Formula  Space group  System  Functional  Remark  Result
Fe5C2  C2/c  (001) surface, 4.9 Å film  r²SCAN  -  net magnetic moment 1.73 μB/atom
LaPdPb  P31m  In replacing Pb, on 1 of 9 sublattice sites  PBEsol  -  density of states within about 0.4 eV of the Fermi level 0.438 states/eV per atom
CoPtNi3Al3  Pm  neutral Al vacancy (site 2 of 3), pure-element reservoirs, 24-atom supercell  AM05  doubtful: it includes the strain energy of another functional's geometry  formation energy 3.29 eV
V5Cr(10-10) surface  P6_3/mmc  film 8.5 angstroms in thickness  r²SCAN  -  work function 4.30 eV